Q: What does DFT (PBEsol) give for PdAg [Fd-3m]?
A: The energy relative to the CuPt type structure is 1.03 meV/atom.

Q: What does RPA@r²SCAN give for L10 PtPd [P4/mmm]?
A: The energy relative to the CuPt type structure is 49.88 meV/atom.